Calculated properties

C8H18N2Te4 (space group C2/m, no. 12), +1.5% equibiaxial strain in (100); r2SCAN+D3(BJ); orientationally averaged effective hole mass (harmonic average): 1.157 m_e
PbCdS2 (space group P3m1, no. 156); GLLB-SC (remark: doubtful); orientationally averaged effective hole mass (harmonic average): 0.787 m_e
Zn4TeSSe2 (space group Cm, no. 8); r2SCAN meta-GGA; orientationally averaged effective hole mass (harmonic average): 0.334 m_e; total energy minus that of the Pm configuration in which 62% of pairs are unlike: -7.403 meV/atom
Cs2SnF2I4 (space group I4/mmm, no. 139); r2SCAN meta-GGA (remark: doubtful); orientationally averaged effective hole mass (harmonic average): 0.843 m_e